Calculated properties

formula & space group & system & functional & result \\
\hline
ZnHg3Te4 & R3m, no. 160 & (11-20) facet, 9.1 Å film & PBEsol+D3 & conduction band minimum below the vacuum level 3.86 eV \\
CoMoVTi & F-43m, no. 216 & (110) facet, 10.5 Å film & DFT-LDA & DOS within ~0.2 eV of EF 0.907 states/eV per atom \\